At the hybrid DFT (HSE06) level, sulfur substituting for selenium (S_Se) (site 1 of 3) in a sheet of gallium monoselenide (1 in 18) shows a substitution energy of -0.05 eV. At the hybrid DFT (HSE06) level, Sc2Ir6B [Fm-3m] shows a calculated band gap of 0.00 eV. According to r2SCAN+SOC, the YPd2Ge2 (100) surface [I4/mmm] (4.2 Å film) has a surface energy of 1.30 J/m2. According to r2SCAN+rVV10, Al substituting for Sn in MoReSn2S8 [P-6m2] (12.5% Al) has a density of states within about 0.4 eV of the Fermi level of 0.195 states/eV per atom. According to PET-OMAD-S (machine-learned potential), the Y2AuSi2 (100) surface [P4/mbm] (10.2 Å film) has a surface energy of 1.34 J/m2. At the DFT (r2SCAN) level, HfZrFe4 [F-43m] shows a density of states within about 0.4 eV of the Fermi level of 0.527 states/eV per atom, a spin polarisation near the Fermi level of 0.65 % and a largest spin moment on one atom of 2.406 μB. At the DFT-PBEsol level, the neutral antimony vacancy (V_Sb) in Ag2SbAlS4 [P1] (32-atom cell, from the pure elements) shows a defect formation energy of 2.24 eV. At the TASK level, a (11-20)-oriented film of HgZn2S3 (about 8 Å thick (on the ordered crystal's own axes)) shows an ionization energy of 6.18 eV. According to HISS, the PbClBr (010) surface [Pnma] (9.1 Å film) has a calculated band gap of 4.49 eV. At the DFT-PBEsol level, cadmium substituting for aluminum (Cd_Al) in Ta2AlC MAX phase (1 in 8) shows a substitution energy of 1.00 eV. At the rVV10 level, Hf3TiSe5Te3 [P3m1] shows a density of states within about 0.4 eV of the Fermi level of 0.328 states/eV per atom, a shear modulus (Hill average) of 20.67 GPa, a Young's modulus (Hill average) of 51.23 GPa, an elastic constant C11 of 90.16 GPa, an elastic constant C12 of 19.79 GPa and an elastic constant C13 of 12.74 GPa. At the SCAN+rVV10 level, a neutral Mg-on-Sr antisite (next to 8 Mg, 5 Sr and 1 Y) in Sr3Mg4Y [P4/mmm] (32-atom cell, from the pure elements) (remark: doubtful: it includes the strain energy of another functional's geometry) shows a defect formation energy of 0.47 eV. According to PBEsol+DMFT, Mo2CoNi [I4/mmm] has a largest lasting moment of a d shell in the paramagnet of 0.487 μB, a largest instantaneous moment of a d shell of 1.760 μB and a mass enhancement of the quasiparticles of 1.629. According to DFT (r2SCAN), Co2N [Pnnm] has a density of states within about 0.4 eV of the Fermi level of 0.869 states/eV per atom. According to WC, the neutral tin vacancy (V_Sn) (site 2 of 3) in Sn3Ge13 [Cm] (32-atom cell, Sn-rich) (remark: doubtful: it includes the strain energy of another functional's geometry) has a defect formation energy of 1.65 eV. At the TASK level, the GaAl2As3 (100) surface [Pmn2_1] (6.0 Å film) shows an electron affinity of 4.58 eV. According to r2SCAN+rVV10, neutral interstitial hydrogen (H_i) in RuNi6Zn [P4/mmm] (32-atom cell) has a density of states within about 0.4 eV of the Fermi level of 1.258 states/eV per atom. At the BEEF-vdW level, manganese substituting for molybdenum (Mn_Mo) in MoFe4Pt [F-43m] (1 in 4) (remark: doubtful) shows a substitution energy of 0.92 eV. At the DFT-PBEsol level, Pb substituting for Ag in HfCo4Ag [F-43m] (1 in 4) shows a substitution energy of 0.47 eV. According to DFT (LDA), Nb3Si2 [P4/mbm] (remark: doubtful: the average over energy may be far from the value at the Fermi level itself, and can even change the other way) has a density of states within about 0.4 eV of the Fermi level of 0.602 states/eV per atom. At the DFT (r2SCAN) level, a neutral Zn vacancy in CoNiZnGe [F-43m] (32-atom cell) shows a mean outward shift of the defect site's first shell of neighbours of -0.010 Å and a largest shift of a host atom of 0.058 Å. According to SevenNet-0 (machine-learned potential), the neutral nickel vacancy (V_Ni) in CaNi3Al2 [P6/mmm] (36-atom cell, from the pure elements) has a defect formation energy of 1.43 eV. According to r2SCAN+SOC, a neutral Ta-on-Sn antisite in Ta2V3Sn [P63/mmc] (36-atom cell) has a density of states within about 0.4 eV of the Fermi level of 0.957 states/eV per atom. According to PBEsol+DMFT, ZrMnRh2 [P4/mmm] (remark: not the ground state) has a largest lasting moment of a d shell in the paramagnet of 3.858 μB and a largest instantaneous moment of a d shell of 3.971 μB.